## Al16Rh7Ti6 (Fm-3m), neutral antisite Rh on the Ti sublattice (RhTi), 29 atoms per supercell
rev-vdW-DF2 results
density of states within about 0.4 eV of the Fermi energy: 0.508 states/eV per atom

## PbNb5Ta3 (Imm2)
DFT-PBEsol results
remark: doubtful: the cells may differ in a second way, such as a distortion that only some of them made, so their differences needn't come from the stated change
density of states within about 0.4 eV of the Fermi energy: 0.944 states/eV per atom
mixing enthalpy with respect to I4/mmm Nb8Pb and I4/mmm Ta8Pb: -0.029 meV per atom

## AuRh2Zr2 (P4/mbm), Nb-on-Zr substitution (NbZr), 1 out of 12
DFT-PBEsol results
density of states within about 0.4 eV of the Fermi energy: 0.692 states/eV per atom

## Pd2NiZn (Fm-3m), neutral Zn vacancy, 32-atom cell
DFT-PBEsol results
remark: doubtful: the average over energy may be far from the value at the Fermi level itself, and can even change the other way
density of states within about 0.4 eV of the Fermi energy: 1.240 states/eV per atom
spin polarization near the Fermi level: -53.09 %

## ZrHf3N2 (P-3m1), O-on-N substitution (ON) (next to 6 Hf), 1 out of 12
DFT-r2SCAN results
density of states within about 0.4 eV of the Fermi energy: 0.584 states/eV per atom

## La3P2S (P-3m1), neutral P vacancy, 54-atom cell
DFT-PBEsol results
density of states within about 0.4 eV of the Fermi energy: 0.391 states/eV per atom

## Pt2B (P63/mmc), Ta substituting for Pt, 1 in 16
SOGGA11 results
density of states within about 0.4 eV of the Fermi energy: 0.494 states/eV per atom

## MgRu4FeGa2 (P4/mmm)
N12 results
remark: not the ground state
density of states within about 0.4 eV of the Fermi energy: 0.891 states/eV per atom
spin polarization near the Fermi level: 3.60 %
largest local spin magnetic moment μ_spin: 2.140 Bohr magnetons

## AsP3 (R3m), neutral As vacancy (VAs), 64 atoms per supercell
HSE06+D3(BJ) results
density of states within about 0.4 eV of the Fermi energy: 0.140 states/eV per atom

## NiPt9Ta2 (P4/mmm), neutral Pt vacancy (VPt) (site 3 of 4), 24 atoms per supercell
BEEF-vdW results
density of states within about 0.4 eV of the Fermi energy: 0.752 states/eV per atom
spin polarization near the Fermi level: -26.09 %
total spin moment per cell: 1.955 Bohr magnetons
largest local spin magnetic moment μ_spin: 0.630 Bohr magnetons

## Sc3Mg5 (I4/mmm), neutral antisite Mg on the Sc sublattice (MgSc) (8-fold site), 32 atoms per supercell
DFT-r2SCAN results
density of states within about 0.4 eV of the Fermi energy: 0.817 states/eV per atom

## Y2Sc4As3Te3 (P-1)
DFT-PBEsol results
density of states within about 0.4 eV of the Fermi energy: 0.434 states/eV per atom
mixing enthalpy with respect to R-3m Sc2AsTe and R-3m Y2AsTe: 14.36 meV per atom

## HfPt4Se10 (P-3m1), neutral Se vacancy (site 3 of 5), 45-atom cell
r2SCAN+D3(BJ) results
density of states within about 0.4 eV of the Fermi energy: 0.208 states/eV per atom

## Cu3Ni3Co4 (P3m1), Pt-on-Ni substitution (PtNi) (site 1 of 3), dopant: Pt, 16.7%
DFT-HSE06 results
remark: doubtful: the run may have ended in a false, metastable or unconverged electronic or spin state
density of states within about 0.4 eV of the Fermi energy: 0.407 states/eV per atom
spin polarization near the Fermi level: -44.87 %
total spin moment per cell: 20 Bohr magnetons
largest local spin magnetic moment μ_spin: 2.162 Bohr magnetons

## Nb3WCN3 (P3m1), B substituting for N (site 1 of 3), 1 in 12
DFT-PBEsol results
density of states within about 0.4 eV of the Fermi energy: 0.254 states/eV per atom

## TiZrSe3Te (Pm), neutral Se vacancy (VSe) (site 3 of 6), 24 atoms per supercell
rVV10 results
density of states within about 0.4 eV of the Fermi energy: 0.595 states/eV per atom